| crystal | case | method | remark | (+2/+1) charge transition level above the Si VBM [eV] | (+2/0) charge transition level above the Si VBM [eV] | (+1/0) charge transition level above the Si VBM [eV] |
|---|---|---|---|---|---|---|
| regular Si–Si linkage near the (001) Si/SiO2 interface (model #2) | distance from interface 1 into the Si: 1.9 Å | HSE | one site in one model; one charge is only metastable; this method missed its lab check | -0.16 | -0.75 | -1.34 |